Calculated properties

compound & system & theory & remark & standard deviation of the whole ESR pattern from In, Ga and H hyperfine splittings [mT] & standard deviation of the whole ESR pattern from In, Ga and H hyperfine splittings (without the nucleus that adds most) [mT] & participation ratio of the spin (as a share of a cell of about 170 atoms) \\
\hline
amorphous InGaZnO$_4$ (a-InGaZnO$_4$) & interstitial H (charge 0; as H on metal; nearest metals Zn at 1.8 Å, Zn at 2.7 Å, Ga at 3.0 Å, Ga at 3.3 Å and Ga at 3.3 Å) & r2SCAN & not checked against measurements; a learned potential made the glass; this form is never the stable one in HSE06 & 19.9 & 1.5 & 0.025 \\